Computed values

1. zincite (ZnO): PBE+D3(BJ) lowest optical phonon at the zone centre (negative if imaginary) 92.14 cm⁻¹
2. HfSiC2 [P3m1]: PBE (remark: doubtful) hole mass (harmonic mean over directions) 3.017 m_e
3. AgBiCl4, sheet, +4% uniaxial strain along a shortest lattice vector, other dimensions held: PBE (remark: doubtful) mean electron mass 0.63 m_e
4. La3FeAl2O9 [P4/mmm]: PBE (remark: doubtful) largest spin moment on one atom 2.119 μB
5. RbKMnF4 [I4mm], +1.5% biaxial strain in the (100) plane: SevenNet-0+D3(BJ) (machine-learned potential) volume 17.9 Å³/atom
6. TaNbSe5 [Cm], -1.5% uniaxial strain along [001]: MACE-MPA-0 (machine-learned potential) volume 33.6 Å³/atom
7. HfTiMo2C4 [C2/m], -1% uniaxial strain along [010]: r2SCAN longest distance from C to its first shell of neighbours 2.346 Å, mean transverse strain 0.237 %
8. CuAu-ordered GaInSb2 [P-4m2]: PBE lowest optical phonon at the zone centre (negative if imaginary) 44.09 cm⁻¹
9. CdMgSSe [P3m1]: PBE lowest optical phonon at the zone centre (negative if imaginary) 32.10 cm⁻¹
10. LaNiSi [I41md]: LDA density of states within about 0.2 eV of the Fermi level 0.752 states/eV per atom
11. pre-perovskite PbTiO3 [I4/m]: optB88-vdW mean electron mass 1.06 m_e
12. MoSeTe [P3m1]: PBE+D3(BJ) volume 21.9 Å³/atom
13. Zn4SeS3 [P-43m], at 15 GPa: HSE06@PBE calculated band gap 3.39 eV
14. Ta5NbC6 [Pmmm], +3% biaxial strain in the (001) plane, other dimensions held: PBE calculated band gap 0.00 eV
15. CdCl2, sheet: LAK calculated band gap 4.76 eV
16. BaZrPb6 [P4/mmm]: PET-OMat-S (machine-learned potential) (remark: without LO-TO splitting) top optical phonon 104 cm-1
17. HgMnF3 [Cmcm]: PBE+U largest spin moment on one atom 4.300 μB
18. Ta2MoRu3Si3 [Amm2]: PBE (remark: doubtful: it includes the strain energy of another functional's geometry) energy of formation -0.53 eV/atom
19. CuO [P63mc]: PBEsol density 5.996 g/cm³, mean distance to the nearest neighbour 1.898 Å, lattice constant a 3.083 Å, lattice constant c 5.351 Å, mean distance from the Cu site to its 4 nearest neighbours 1.931 Å; vs measured: CuO (monoclinic, C2/c): density 6.4 g/cm³ (298 K)
20. IrRh [P4/mmm], -2.25% biaxial strain in the (001) plane: r2SCAN (remark: without LO-TO splitting) top optical phonon 219 cm-1
21. CdZn7S6Te2 [P3m1]: PET-OMAD-S (machine-learned potential) energy of formation -0.64 eV/atom
22. CdZnS2 [R3m], -2% biaxial strain in the (0001) plane: optB88-vdW volume 22.6 Å³/atom
23. Na2SeO4 [Fddd], +0.8% uniaxial strain along [001]: PBE+D3(BJ) calculated smallest direct gap 2.944 eV
24. stannite-type CuZn2InSe4, at 1 GPa: PBE lowest optical phonon at the zone centre (negative if imaginary) 60.98 cm⁻¹
25. HfTi3Si4 [Pm]: PBE (remark: doubtful: it includes the strain energy of another functional's geometry) energy of formation -0.76 eV/atom
26. Sc3Ga2AlN6 [Cm], at 12 GPa: r2SCAN hole mass (harmonic mean over directions) 0.598 m_e
27. Be2SnSe6O, sheet: PBEsol+D3(BJ) electron affinity 4.65 eV
28. CoPtB [Ima2]: AM05 net moment 0.19 μB/atom
29. TaCr3Si4 [R3], +2% uniaxial strain along [0001]: PBEsol lattice constant a 6.531 Å, lattice constant c 8.404 Å, density 7.210 g/cm³, mean distance to the nearest neighbour 2.344 Å, shortest distance from Si to its first shell of neighbours 2.298 Å, longest distance from Si to its first shell of neighbours 3.063 Å
30. GaAlP2 [P-4m2], -1.5% uniaxial strain along [100]: rev-vdW-DF2 volume 20.6 Å³/atom
31. W12TaMo [P-1]: r2SCAN lattice constant a 5.262 Å, lattice constant b 5.263 Å, lattice constant c 9.410 Å, density 18.40 g/cm³, mean distance to the nearest neighbour 2.736 Å, shortest distance from Ta to its first shell of neighbours 2.744 Å
32. KNa2SbI6 [P4/m]: PBEsol (remark: doubtful: it includes the strain energy of another functional's geometry) energy of formation -0.94 eV/atom